First-principles data

[r²SCAN] cubic OsAl in Pm3̄m, W in solid solution, chemical potentials bounded by the elemental phases or spontaneous vacancy formation, competing compounds not considered (remark: this method missed its lab check; may not be converged with the cell's size; this route is in doubt): equilibrium activation energy for diffusion by the Os vacancy mechanism, relative to its most stable site (Os-rich limit) = 5.94 eV, equilibrium Ea for Os-vacancy-assisted diffusion from the ground-state site, Al-rich = 3.28 eV